r²SCAN+D4 gives a (110)-oriented surface of tetragonal Au2Yb [#139] (film thickness 12.9 Å) a workfunction of 3.40 eV. DFT-LDA gives a (010)-oriented surface of orthorhombic CuGe3As4 [#31] (film thickness 13.3 Å) a workfunction of 4.79 eV. MGGAC gives a (110)-oriented surface of cubic InAgPdHf [#216] (film thickness 7.0 Å) a workfunction of 4.44 eV. DFT (PBEsol) gives a (101)-oriented surface of tetragonal Bi2CuTi4 [#140] (film thickness 8.7 Å) a workfunction of 3.88 eV. DFT (PBEsol) gives a (0001)-oriented surface of rhombohedral Al4Cu2Fe [#166] (film thickness 19.7 Å) a workfunction of 4.32 eV. mBEEF predicts that a (110)-oriented surface of cubic SnInSr2 [#225] (film thickness 11.3 Å) has a workfunction of 3.12 eV. DFT (PBEsol) gives a (110)-oriented surface of tetragonal NiMoTiHf [#99] (film thickness 6.7 Å) a workfunction of 4.33 eV. DFT (PBEsol) gives a (010)-oriented surface of orthorhombic BiIn2IrO8 [#65] (film thickness 6.9 Å) (remark: not the ground state) a workfunction of 6.23 eV. HLE16 predicts that In substituting for W (6-fold site) in a sheet of WSTe (1 in 12) has a workfunction of 6.07 eV. DFT (PBEsol) predicts that a (001)-oriented surface of orthorhombic CuAg4 [#63] (film thickness 6.0 Å) has a workfunction of 4.44 eV. HSE12 gives the (110) surface of BaAu2 [I41/amd] (9.4 Å film) a workfunction of 2.58 eV. DFT-LDA predicts that a (0001)-oriented surface of rhombohedral Cu2Ni2Ru [#166] (film thickness 10.2 Å) has a workfunction of 4.92 eV. DFT-LDA predicts that a (110)-oriented surface of tetragonal InZn2Sc3 [#123] (film thickness 11.7 Å) has a workfunction of 4.07 eV. hybrid DFT (HSE06) predicts that a (110)-oriented surface of tetragonal SnPd8 [#139] (film thickness 5.9 Å) has a workfunction of 4.92 eV. DFT (r2SCAN) predicts that a (10-11)-oriented surface of rhombohedral MoW2Ta2 [#166] (film thickness 11.3 Å) has a workfunction of 3.81 eV. hybrid DFT (HSE06) predicts that a (001)-oriented surface of tetragonal In4BaGe2 [#136] (film thickness 6.7 Å) has a workfunction of 3.85 eV. hybrid DFT (HSE06) predicts that the (001) surface of FeIr2 [C2/m] (12.1 Å film) (remark: not the ground state) has a workfunction of 5.20 eV. hybrid DFT (HSE06) predicts that the (11-20) surface of PtNi2Si3 [R3m] (5.6 Å film) (remark: doubtful: the cells may differ in a second way, such as a distortion that only some of them made, so their differences needn't come from the stated change) has a workfunction of 4.91 eV. DFT-LDA gives a (110)-oriented surface of L21 Ni2MgSb (film thickness 10.8 Å) a workfunction of 4.19 eV. DFT (PBEsol) predicts that a (100)-oriented surface of monoclinic AlAg3 [#12] (film thickness 8.0 Å) has a workfunction of 4.38 eV. DFT (PBEsol) gives the (100) surface of MgAg2Cu [I4/mmm] (8.0 Å film) a workfunction of 4.14 eV. BEEF-vdW gives a (100)-oriented surface of tetragonal GaZn3Ba [#107] (film thickness 9.0 Å) a workfunction of 3.58 eV. DFT (r2SCAN) predicts that a (101)-oriented surface of tetragonal Ta4HfSi3 [#140] (film thickness 4.5 Å) has a workfunction of 4.10 eV. hybrid DFT (HSE06) predicts that a (010)-oriented surface of orthorhombic CuSr2 [#62] (film thickness 6.4 Å) has a workfunction of 2.76 eV.